Simulation summary

HSE12s predicts that HfZr2N3 (space group P-6m2) (lattice fixed to that of HfNb2N3) has an electronic DOS in a window of about ±0.4 eV centered on the Fermi energy of 0.249 states/eV per atom.
vdW-DF2 gives NaSnSb (space group R3m) (remark: doubtful: it relaxed to a cell whose proportions differ from the given one's by over 8%) a heat of formation of -0.3 eV per atom.
PET-OMat-S (machine-learned potential) predicts that PdSiGe (space group Pmn2_1) (remark: without LO-TO splitting) has a highest Γ-point phonon frequency of 348 cm-1.
r2SCAN gives In2Ga2Al2SbAs5 (space group P1) a hole conductivity effective mass (directional harmonic mean) of 0.145 m_e, a frequency of the highest optical mode at Γ in the computed cell of 355.2 cm-1 and an enthalpy of mixing ΔH_mix from the Cc end members InGaAlAs3 and InGaAlSb3 of 7.799 meV/atom.
PBEsol gives ZrTaMo2 (space group Fm-3m) a bulk modulus of 201 GPa.
r2SCAN gives Cu3AuIn8 (space group Pm-3m) (remark: doubtful: differences from other cells or methods may come from unequal k-meshes, smearings or other settings) a mean coefficient of linear thermal expansion at T = 300 K of 18.63 ×10⁻⁶ K⁻¹ and a Gruneisen gamma at 300 K of 2.081.
PBEsol predicts that ZrTi2Ag (space group P4/mmm) has a calculated energy band gap of 0.0 eV.
PBEsol predicts that LaNiO2 (space group P4/mmm) (-2% biaxial strain in the (100) plane) has a calculated energy band gap of 0.0 eV.